Q: What does r2SCAN meta-GGA give for hcp-Ru STGB (10-11)[1-210] with Co solute (one solute atom per 0.66 nm²) (remark: not checked against measurements)?
A: The surface segregation energy from a substitutional site in bulk Ru, solute at its most stable site on either fracture surface (negative if bound) is -0.57 eV.